First-principles data

Task: estimate the r2SCAN+U result for hexagonal Mn3O4Sr [No. 186].
Answer: atomic volume 15.0 A^3/atom

Q: What does r2SCAN+rVV10 give for monoclinic Al2MoTe4 [No. 12]?
A: The enthalpy of formation is -0.39 eV per atom.

Q: What does r2SCAN+U give for orthorhombic Gd2O5V [No. 62]?
A: The total magnetic moment per atom is 0.00 μB/atom.

Task: estimate the r2SCAN result for tetragonal AlTe2Tl [No. 122].
Answer: total magnetic moment per atom 0.00 μB/atom